First-principles data

| Formula | System | Method | Remark | Result |
|---|---|---|---|---|
| aqueous cleavage of the Ge-Si bond of Ge(OH)-Si at a corner of a ten-atom cage cut from silicon and capped with H, as on a (111) face, with Si elsewhere (a cluster model of SiGe) by OH⁻ | 3 additional explicit H₂O, etchant at 1 mol L⁻¹, associative reaction path | ωB97M-V/C-PCM//B3LYP-D4 | this method missed its lab check; the change with temperature is unreliable; ωB97M-V's barriers for Ge and SiGe are far above those from measured etch rates | log10 of the Eyring rate constant per bond (s⁻¹) at 80 °C and 1 M etchant -2.3 |
| p(2×2) asymmetric-dimer reconstruction of clean Ge(100) | O atom (in C4H10AlO; bonded to C and Al, and to Ge of the surface) of the adsorbed product of the step AlMe2(OiPr) → AlMe(OiPr)* + Me*, adsorbate coverage of 0.78 per nm² | r²SCAN ΔSCF on r²SCAN+rVV10 geometries | its lab check passed, but had no case like this; the product may have lower forms | O 1s binding energy (referenced to the vacuum level of the adsorbate-free surface, calibrated to one measured line) 537.15 eV |